Calculated properties

formula; case; method; remark; segregation energy from the film's middle (negative if favorable) [eV per Hf]
unsupported (0001) film of hexagonal (P-3m1) La2O3, 6 cation layers thick; indexed on a 3.9 × 3.9 × 6.1 Å cell, 2×2 cell, bare, doped with 1 Hf for La and 1 N for O per 53 Å² cell, dopants in the outermost cation layer; LDA on r2SCAN+rVV10 geometries; "the same calculation in r2SCAN+rVV10 missed its lab check; includes a lasting rearrangement of the host"; -0.934